Simulation summary

- trigonal CaMoO6Sn (P312): PBEsol electron effective mass 0.69 mₑ
- Pb3SnZr2O9 (Cmmm), at 12 GPa: revTPSS (remark: doubtful) electron effective mass 0.28 mₑ
- rhombohedral CuLuO2 (R-3m), at 1.5 GPa: mBJ electron effective mass 0.77 mₑ
- Si2CO6 (C2): PBE electron effective mass 0.53 mₑ